DFT results

| crystal | case | functional | remark | result |
|---|---|---|---|---|
| AlN (aluminum nitride) | As-on-Al substitution (AsAl), charge +1, spin 1/2, about Cs symmetry, nucleus: Al with 4 N at 1.87 to 1.89 Å, 1.88 Å from the atom with the most spin, mean of 2 alike | DD-PBE0 on HSE06 geometries | this charge is never the stable one | e²qQ/h of ²⁷Al -2.88 MHz; spin density integrated over the atom's Voronoi cell 0.005 electrons |
| a shorted capacitor of tetragonal (P4mm) BaTiO3 (001) between V(001) electrodes | 16 cation planes thick, ending in TiO2 below and BaO above, bcc V strained to fit the film, abrupt single-domain model, polarized away from the top interface, planes counted from the interface that the polarization points away from | r2SCAN+rVV10 | not checked against measurements; the electrode is strained by up to 5.9% | layer-resolved out-of-plane cation–anion polar shift (cation layer 13) 0.11 angstrom; layer-resolved out-of-plane cation–anion polar shift (cation layer 14) 0.11 angstrom; layer-resolved out-of-plane cation–anion polar shift (cation layer 15) 0.09 angstrom; layer-resolved out-of-plane cation–anion polar shift (cation layer 16) 0.01 angstrom |
| gaseous TiF2Cl2⁺ | doublet, cation of: dichlorodifluorotitanium | ωB97X-D3(BJ) | - | Hirshfeld atomic charge of Ti 0.86 e; Hirshfeld charge on each F atom -0.12 e; Hirshfeld charge on each Cl atom 0.19 e; Hirshfeld atomic spin population of titanium -0.02; Hirshfeld ρ$_{s}$ per F atom 0.00; Hirshfeld ρ$_{s}$ per Cl atom 0.51 |
| aqueous cleavage of the Ga-O bond of Ga(OH)2(H2O)-OZn(OH)(H2O)2 (a cluster model of an oxide of In, Ga, Zn or Sn, such as IGZO or ITO) by water | 3 further explicit waters, in pure water, hydrolysis | ωB97M-V/SMD//B3LYP-D4 | this method missed its lab check; the metal has fewer neighbors than in many solids, so may react far more easily than its film; the metal may hold too few waters; ωB97M-V's barriers on metals are below measured ones; forms with a further bridge, which can be much lower, were left out | ΔE‡_elec(gas) contribution to ΔG‡ (25 °C) 104.5 kJ/mol; implicit solvation contribution to the free energy barrier at 25 °C -53.5 kJ/mol; ΔZPE term of the free-energy barrier ΔG‡ at 25 °C -4.2 kJ/mol; ΔH‡_thermal (25 °C, excl. ZPE) 0.0 kJ/mol; contribution of the entropy of activation to ΔG‡ at 25 °C (−TΔS‡) -0.6 kJ/mol |
| Ga_i (within the layer) in free-standing single-layer GaS | - | HSE06 | the same atoms are lower as another defect; such values missed their lab check | (+1/0) donor level above the valence band 1.72 eV; (+1/0) donor level below the conduction band 1.52 eV; Fermi-level position of the +1/0 charge-state transition, with the vacuum level as zero -5.05 eV; (0/-1) acceptor level above the valence band 2.30 eV; (0/-1) acceptor level below the conduction band 0.94 eV; Fermi-level position of the 0/-1 charge-state transition, with the vacuum level as zero -4.48 eV |
| Al(Me-amd)(C2H5)2 adsorbed on Al/Ir-terminated IrAl(110) | Me-amd: N,N'-dimethylacetamidinate | rev-vdW-DF2 | - | shortest interfacial Al–Ir bond, adsorbate Al to surface Ir 2.45 angstrom; minimum Al-Al bond length between adsorbate and surface 2.75 angstrom; shortest interfacial C–Ir bond, adsorbate C to surface Ir 2.24 angstrom; shortest interfacial N–Al bond, adsorbate N to surface Al 2.00 angstrom; max. Al-C bond length (adsorbate) 2.47 angstrom; r$_{max}$(C–C), adsorbate-internal bonds 1.53 angstrom |
| amorphous Ga-Zn-O with Ga:Zn = 5:1 | O atom (neighbours Ga at 1.83 Å (which has 5 O), Ga at 1.90 Å (4 O), Zn at 1.99 Å (4 O); 1.79 Å from the defect) at an O vacancy holding one H (charge -1; as H on metal; the missing O was bonded to 2 Ga and 2 Zn; nearest metals Ga at 1.4 Å, Ga at 1.7 Å, Ga at 2.1 Å, Ga at 3.0 Å and Ga at 3.6 Å) | r2SCAN ΔSCF | not checked against measurements; a learned potential made the glass; metals trap two of the electrons, and in HSE06 such forms are almost never as stable as charge +1; without the cell's charged background, about 0.2 eV higher per unit of positive charge | E$_{B}$(O 1s) − ⟨E$_{B}$(O 1s, defect-free film)⟩ -1.13 eV |
| 180°-twisted ZrSe$_{2}$ bilayer shifted halfway from AbC AcB to AbC BaC stacking | under a vertical pressure of 4 GPa, sites lettered from the bottom, anions in capitals | rev-vdW-DF2 | not checked against measurements; sensitive to the choice of valence shells | relative energy (enthalpy) vs. AbC AcB stacking 36.73 meV per unit cell; vertical distance between the nearest atomic planes of adjacent layers 2.785 angstrom |